Calculated properties

Task: estimate the DFT-LDA result for Ca<sub>4</sub>AgO<sub>5</sub> (I4/m, No. 87).
Answer: density of states within about 0.2 eV of the Fermi energy 0.490 states/eV per atom

Task: estimate the DFT (r2SCAN) result for Al5As2Sb3 (R-3m) (-1% uniaxial strain along [0001]).
Answer: density of states within about 0.2 eV of the Fermi energy 0.361 states/eV per atom, energy relative to the unstrained structure 0.630 meV per atom and uniaxial tensile stress (negative in compression) -0.989 GPa

Q: What does r2SCAN+rVV10+SOC give for NbNi<sub>3</sub> (Pmmn, No. 59) (+2.25% shear strain between [010] and [100])?
A: The density of states within about 0.2 eV of the Fermi energy is 0.616 states/eV per atom.

Task: estimate the rMS-RPBEl result for MoAs<sub>2</sub> (Cmc2<sub>1</sub>, No. 36) (at 6 GPa).
Answer: density of states within about 0.2 eV of the Fermi energy 0.165 states/eV per atom

Task: estimate the DFT (r2SCAN) result for rock-salt HgTe (Fm-3m) (at 1 GPa).
Answer: density of states within about 0.2 eV of the Fermi energy 0.570 states/eV per atom and mean Fermi speed 7.953 10⁵ m/s

Q: What does r2SCAN+SOC give for Mg<sub>3</sub>Ag<sub>4</sub>Al (I4/mmm, No. 139) (on the lattice of Mg3Pd4Al)?
A: The density of states within about 0.2 eV of the Fermi energy is 0.199 states/eV per atom.

Q: What does DFT (PBEsol) give for Cu8AgAu (P2/m)?
A: The density of states within about 0.2 eV of the Fermi energy is 0.286 states/eV per atom.

Q: What does DFT (PBEsol) give for WMoSi<sub>3</sub>C<sub>5</sub> (R3m, No. 160) (-4.5% biaxial strain in the (0001) plane)?
A: The density of states within about 0.2 eV of the Fermi energy is 0.438 states/eV per atom, the energy relative to the unstrained structure is 76.87 meV per atom and the average in-plane stress (tensile positive) is -25.18 GPa.

Q: What does DFT (PBEsol) give for NdNi4Cu (Cmmm, orthorhombic)?
A: The density of states within about 0.2 eV of the Fermi energy is 2.059 states/eV per atom, the spin polarization ratio near the Fermi energy is 71.51 % and the largest local spin magnetic moment μ<sub>spin</sub> is 2.911 μB.

Q: What does hybrid DFT (HSE06) give for Sc<sub>3</sub>Ni<sub>2</sub>Ag (P4/mmm, No. 123) (+2.4% biaxial strain in the (100) plane)?
A: The density of states within about 0.2 eV of the Fermi energy is 0.445 states/eV per atom.

Task: estimate the DFT (r2SCAN) result for Fe<sub>2</sub>PtNi<sub>3</sub> (P4/mmm, No. 123) (-0.8% biaxial strain in the (001) plane).
Answer: density of states within about 0.2 eV of the Fermi energy 0.902 states/eV per atom, spin polarization ratio near the Fermi energy -61.33 % and largest local spin magnetic moment μ<sub>spin</sub> 2.934 μB

Q: What does DFT (PBEsol) give for B1 NbC (+3.38% shear strain between [110] and [001]) (remark: doubtful: the differences between the cells may be largely numerical noise or rounding)?
A: The density of states within about 0.2 eV of the Fermi energy is 0.360 states/eV per atom and the mean Fermi speed is 8.081 10⁵ m/s.

Task: estimate the DFT (r2SCAN) result for TaTiPt2 (P4/mmm) (on the lattice of TaTiRu2).
Answer: density of states within about 0.2 eV of the Fermi energy 1.190 states/eV per atom and mean Fermi speed 4.318 10⁵ m/s

Task: estimate the hybrid DFT (HSE06) result for BaPbBi2 (Cmcm) (on the lattice of BaSnBi2) (remark: doubtful).
Answer: density of states within about 0.2 eV of the Fermi energy 0.330 states/eV per atom

Q: What does DFT (PBEsol) give for Ta<sub>2</sub>W<sub>5</sub> (R-3m, No. 166)?
A: The density of states within about 0.2 eV of the Fermi energy is 0.372 states/eV per atom, the shear modulus (VRH average) is 128.7 GPa, the Hill-averaged Young's modulus is 336.2 GPa, the c<sub>11</sub> is 459.2 GPa, the c<sub>12</sub> is 201.8 GPa and the c<sub>13</sub> is 210.7 GPa.

Task: estimate the DFT (PBEsol) result for Fe<sub>2</sub>Au<sub>6</sub>Cu (C2/m, No. 12).
Answer: density of states within about 0.2 eV of the Fermi energy 0.835 states/eV per atom, spin polarization ratio near the Fermi energy -66.63 % and largest local spin magnetic moment μ<sub>spin</sub> 3.063 μB

Q: What does DFT (r2SCAN) give for CoNiRu (P3m1, No. 156)?
A: The density of states within about 0.2 eV of the Fermi energy is 1.093 states/eV per atom, the mean Fermi speed is 3.432 10⁵ m/s, the spin polarization ratio near the Fermi energy is -13.09 % and the largest local spin magnetic moment μ<sub>spin</sub> is 1.893 μB.

Q: What does optB88-vdW give for AsTe (Cmcm, No. 63)?
A: The density of states within about 0.2 eV of the Fermi energy is 0.468 states/eV per atom.

Q: What does DFT (r2SCAN) give for FeSc<sub>2</sub>Si<sub>2</sub> (P4/mbm, No. 127)?
A: The density of states within about 0.2 eV of the Fermi energy is 0.683 states/eV per atom, the spin polarization ratio near the Fermi energy is -9.51 % and the largest local spin magnetic moment μ<sub>spin</sub> is 2.292 μB.

Task: estimate the MS2 result for HfCo<sub>2</sub>NiSi<sub>5</sub> (P3m1, No. 156).
Answer: density of states within about 0.2 eV of the Fermi energy 0.370 states/eV per atom

Q: What does DFT (r2SCAN) give for ScZr<sub>2</sub>Ag<sub>3</sub>Al<sub>3</sub> (Amm2, No. 38)?
A: The density of states within about 0.2 eV of the Fermi energy is 0.487 states/eV per atom.

Q: What does SCAN+rVV10 give for MoMn<sub>2</sub>Al<sub>5</sub> (I4/mmm, No. 139) (-1.5% uniaxial strain along [100])?
A: The density of states within about 0.2 eV of the Fermi energy is 0.431 states/eV per atom, the spin polarization ratio near the Fermi energy is 15.32 % and the largest local spin magnetic moment μ<sub>spin</sub> is 2.773 μB.

Q: What does hybrid DFT (HSE06) give for Gd2BiO2 (I4/mmm) (+2% biaxial strain in the (001) plane)?
A: The density of states within about 0.2 eV of the Fermi energy is 0.112 states/eV per atom, the spin polarization ratio near the Fermi energy is -1.83 %, the largest local spin magnetic moment μ<sub>spin</sub> is 6.938 μB, the energy relative to the unstrained structure is 9.095 meV per atom and the average in-plane stress (tensile positive) is 3.348 GPa.

Q: What does DFT (r2SCAN) give for Sr<sub>2</sub>AuIn (Amm2, No. 38)?
A: The density of states within about 0.2 eV of the Fermi energy is 0.776 states/eV per atom, the mean Fermi speed is 4.139 10⁵ m/s, the shear modulus (VRH average) is 12.25 GPa, the Hill-averaged Young's modulus is 32.68 GPa, the isotropic Poisson ratio (VRH) is 0.334 and the speed of sound (longitudinal, polycrystalline) is 2.817 km s⁻¹.

Q: What does DFT (r2SCAN) give for Ti<sub>6</sub>CrSb<sub>2</sub> (Amm2, No. 38) (remark: doubtful: the average over energy may be far from the value at the Fermi level itself, and can even change the other way)?
A: The density of states within about 0.2 eV of the Fermi energy is 1.004 states/eV per atom.

Task: estimate the hybrid DFT (HSE06) result for BaNiPb<sub>3</sub> (I4mm, No. 107).
Answer: density of states within about 0.2 eV of the Fermi energy 0.308 states/eV per atom

Task: estimate the DFT-LDA result for CV<sub>2</sub> (P-3m1, No. 164) (-2.4% uniaxial strain along [0001]).
Answer: density of states within about 0.2 eV of the Fermi energy 0.650 states/eV per atom and mean Fermi speed 2.195 10⁵ m/s

Q: What does MS-B86bl give for CoPd<sub>4</sub>Ga<sub>5</sub> (P4/mmm, No. 123)?
A: The density of states within about 0.2 eV of the Fermi energy is 0.393 states/eV per atom, the spin polarization ratio near the Fermi energy is -4.47 % and the largest local spin magnetic moment μ<sub>spin</sub> is 0.914 μB.

Task: estimate the rev-vdW-DF2 result for GePtS<sub>2</sub>Te<sub>2</sub> (P-3m1, No. 164) (on the lattice of GeSnS2Te2).
Answer: density of states within about 0.2 eV of the Fermi energy 0.389 states/eV per atom

Task: estimate the WC result for Sr<sub>2</sub>MnNbO<sub>6</sub> (Fm-3m, No. 225).
Answer: density of states within about 0.2 eV of the Fermi energy 0.265 states/eV per atom, spin polarization ratio near the Fermi energy 34.92 % and largest local spin magnetic moment μ<sub>spin</sub> 3.025 μB

Task: estimate the rev-vdW-DF2 result for VSnS2Se2 (Pm) (+4.5% biaxial strain in the (100) plane, other dimensions held).
Answer: density of states within about 0.2 eV of the Fermi energy 0.494 states/eV per atom, spin polarization ratio near the Fermi energy 20.46 %, largest local spin magnetic moment μ<sub>spin</sub> 0.635 μB, energy relative to the unstrained structure 33.44 meV per atom and average in-plane stress (tensile positive) 5.040 GPa

Task: estimate the hybrid DFT (HSE06) result for W<sub>2</sub>IrAg (Pmm2, No. 25) (at 4 GPa).
Answer: density of states within about 0.2 eV of the Fermi energy 0.479 states/eV per atom and mean Fermi speed 5.423 10⁵ m/s